Ge2SiN4 (space group I-42d, no. 122) by optB86b-vdW (remark: doubtful) => hole mass (harmonic mean over directions) 1.520 m_e